Calculated properties

## clean Si(001)-2×1 having a lone tin atom in the subsurface position just under the site, reaction AsH3(g) → AsH2* + H* (dissociative adsorption) at the two atoms of one dimer (bare Si and bare Si), 2.36 nm² surface cell
rev-vdW-DF2//r2SCAN+rVV10 results
remark: r2SCAN+rVV10 missed its lab check on barriers
saddle-point energy relative to the separated reactants: -0.25 eV
reverse reaction barrier: 1.98 eV

## pristine Ru(0001), reaction RuCpEt(CO)2 → Ru(C5H5)Et(CO)* + CO* (RuCpEt(CO)2 = dicarbonyl(cyclopentadienyl)(ethyl)ruthenium) at a full inhibitor layer of bis(dimethylamino)dimethylsilane (bound by SiMe2(NMe2)2 → SiC6H17N2* + ½ H2; 1.9 per nm²), 1.57 nm² supercell
r2SCAN+rVV10 results
remark: not checked against measurements; an unconfirmed saddle; the inhibitors move aside, over an unknown barrier
ETS − E(separated reactants): 0.53 eV
surface reaction barrier starting from the adsorbed state: 1.18 eV
inhibitor-induced shift in transition-state energy (inhibited minus uninhibited surface, each at its best site): 3.69 eV

## clean (100) surface of TiN, reaction Ru(PhEt)(Et-chd) → Ru(PhEt)* + Et-chd* (Ru(PhEt)(Et-chd) = (1-ethyl-1,4-cyclohexadiene)(ethylbenzene)ruthenium) at a full inhibitor layer of aniline (bound by aniline → C6H6N* + ½ H2; 4.5 per nm²), less one molecule per cell,, 1.78 nm² supercell
rev-vdW-DF2//r2SCAN+rVV10 results
remark: not checked against measurements; a higher saddle may lie on the way; from a constrained structure, not a true saddle
ETS − E(separated reactants): 1.96 eV
inhibitor-induced shift in transition-state energy (inhibited minus uninhibited surface, each at its best site): 1.57 eV

## amorphous SiO2 with 4.1 OH per 100 Å² of surface, reaction O-[C5H13O2Si]* + HfCp(NMe2)3 → O-Hf(C5H5)(NMe2)2* + [C5H13O2Si]NMe2 (HfCp(NMe2)3 = (cyclopentadienyl)tris(dimethylamido)hafnium) at a full inhibitor layer of trimethoxy(propyl)silane (bound by Si(nPr)(OMe)3 + H* → SiC5H13O2* + CH4O; 2.8 per nm²), less one molecule per cell,, 1.45 nm² supercell
optB88-vdW//r2SCAN+rVV10 results
remark: not checked against measurements; an unconfirmed saddle; one patch of a glass that a learned potential made; the slab has a lower form
ETS − E(separated reactants): 1.32 eV
surface reaction barrier starting from the adsorbed state: 2.61 eV